Q: What does PBEsol+DMFT give for D019 Fe3Ga in P63/mmc (+3% biaxial strain in the (0001) plane, other dimensions held)?
A: The largest paramagnetic-state d-shell local moment at long times is 1.668 μ_B, the maximum equal-time d-shell moment is 2.289 μ_B and the quasiparticle mass renormalisation is 4.370.

Q: What does DFT-r2SCAN give for Hf<sub>3</sub>Ta<sub>2</sub>N<sub>5</sub> in C2/m, No. 12 (biaxially strained by +1.2% in the (001) plane)?
A: The DOS near E<sub>F</sub> (about ±0.2 eV) is 0.277 states/eV per atom, the ΔE vs. the undeformed cell is 5.563 meV per atom and the average in-plane normal stress (+ tensile, − compressive) is 6.642 GPa.

Task: estimate the PET-MAD-S 1.6 (machine-learned potential) result for WPd<sub>7</sub> in I4/mmm, No. 139.
Answer: formation energy from the elements -0.07 eV atom⁻¹

Task: estimate the DFT-r2SCAN result for Ta<sub>3</sub>MoC<sub>4</sub> in I4/mmm, No. 139.
Answer: elastic constant C<sub>33</sub> 730.7 GPa, elastic constant C<sub>44</sub> 171.9 GPa, ν<sub>H</sub> 0.238, speed of sound (longitudinal, polycrystalline) 6.935 km s⁻¹, speed of sound (shear waves, polycrystal) 4.066 km s⁻¹ and elastic-constant Debye temperature T<sub>D</sub> 604.6 K

Task: estimate the BEEF-vdW result for SrCaFeGeO<sub>6</sub> in F-43m, No. 216 (lattice fixed to that of SrCaFeSnO<sub>6</sub>).
Answer: DOS near E<sub>F</sub> (about ±0.2 eV) 0.267 states/eV per atom, spin polarisation of the electronic states near the Fermi level 43.84 % and highest spin moment of any atom 3.315 μ_B

Task: estimate the MACE-MPA-0 (machine-learned potential) result for La3ScAl5Ga6 in F222 (remark: without LO-TO splitting).
Answer: top zone-centre optical mode 270 cm-1

Task: estimate the DFT-HSE06 result for AgIn<sub>3</sub>As<sub>2</sub>Te<sub>2</sub> in P-4m2, No. 115 (+1.5% shear, axes [001] and [100]) (remark: doubtful: the gap is so narrow that the bands may be crossed or inverted).
Answer: theoretical smallest direct gap 0.096 eV

Task: estimate the PET-OMat-S (machine-learned potential) result for GeSc<sub>2</sub>S<sub>2</sub>Te<sub>2</sub> in Pmm2, No. 25.
Answer: frequency of the lowest Γ-point optical mode (negative values denote imaginary frequencies) -162.1 cm-1

Q: What does DFT-PBEsol give for HfV<sub>2</sub>WO<sub>10</sub> in P4, No. 75 (external pressure of 5 GPa)?
A: The onset of the high-absorption region (α ≥ 10/μm) is 3.144 eV, the reflectance at 589 nm is 21.06 %, the real refractive index (589 nm) is 2.689, the imaginary refractive index (589 nm) is 0.134, the real refractive index (193 nm) is 1.802 and the imaginary refractive index (193 nm) is 1.262.

Task: estimate the DFT-r2SCAN result for LuCo<sub>3</sub>CuC in P6/mmm, No. 191.
Answer: formation energy from the elements -0.14 eV atom⁻¹

Q: What does DFT-HSE06 give for Pb<sub>3</sub>Be<sub>3</sub>S<sub>2</sub>Se<sub>4</sub> in Cm, No. 8 (uniaxial [010] strain of -1.5%)?
A: The theoretical smallest direct gap is 2.107 eV and the 50th-percentile optical transition energy is 5.214 eV.

Q: What does LAK give for ordered Si<sub>0.5</sub>Sn<sub>0.5</sub> in Cm, No. 8 (biaxially strained by -0.5% in the (001) plane)?
A: The theoretical energy band gap is 0.00 eV.

Q: What does HSE06+D3 give for Te<sub>2</sub>Se in R3m, No. 160?
A: The atomic volume is 30.7 Å3/atom.

Q: What does DFT-HSE06 give for Na<sub>2</sub>SnMoN<sub>4</sub> in I-4, No. 82?
A: The ρ<sub>calc</sub> is 4.253 g/cm3, the average nearest-neighbor distance ⟨d<sub>NN</sub>⟩ is 2.024 Å, the a-axis lattice constant is 5.307 Å, the c-axis lattice parameter is 8.779 Å and the average of the 4 shortest interatomic distances from the Sn site is 2.035 Å.

Task: estimate the DFT-r2SCAN result for Ti<sub>4</sub>IrAl<sub>5</sub> in P4/mmm, No. 123.
Answer: atomic volume 15.7 Å3/atom

Task: estimate the DFT-r2SCAN result for RbMgCuTe<sub>2</sub> in I-4m2, No. 119 (uniaxial [110] strain of +2%).
Answer: theoretical energy band gap 2.10 eV